Simulation summary

orthorhombic HfSnS$_{4}$ (Imma, no. 74) | AM05 | theoretical band gap E$_{g}$: 0.29 eV
trigonal KNaCl$_{2}$ (P-3m1, no. 164) | PBE0 | theoretical band gap E$_{g}$: 7.00 eV
Te-I | PBE+D3 (remark: doubtful: so small a gap may close between the k-points) | theoretical band gap E$_{g}$: 0.10 eV [experimental value: band gap = 0.33 eV (hexagonal)]
monoclinic WMo$_{3}$Te$_{8}$ (Pm, no. 6), +1% uniaxial strain along [010] | DFT (r2SCAN) | theoretical band gap E$_{g}$: 0.00 eV
LuTe (P63/mmc) | SCAN | theoretical band gap E$_{g}$: 0.00 eV
hexagonal Rb$_{2}$Te (P6$_{3}$/mmc, no. 194), on the lattice of K2Te | HSE06@PBE | theoretical band gap E$_{g}$: 2.97 eV [experimental value: unstrained Rb2Te (phase not stated): band gap = 3.3 eV]
spinel CdAl2O4 (Fd-3m) | PBE+D3(BJ) | theoretical band gap E$_{g}$: 2.68 eV
orthorhombic Cs$_{2}$Ca$_{2}$Cl$_{5}$Br (Cmmm, no. 65) | PBE0@PBE | theoretical band gap E$_{g}$: 7.21 eV
orthorhombic GeZnO$_{2}$ (Pmc2$_{1}$, no. 26) | HSEsol | theoretical band gap E$_{g}$: 3.00 eV
Pt7Cu3 (C2) | LDA (VWN) | theoretical band gap E$_{g}$: 0.00 eV
Y2O2Se (I4/mmm), at 1.5 GPa | DFT (r2SCAN) | theoretical band gap E$_{g}$: 2.71 eV
rhombohedral Cd$_{2}$SSe (R3m, no. 160) | DFT-LDA | theoretical band gap E$_{g}$: 0.34 eV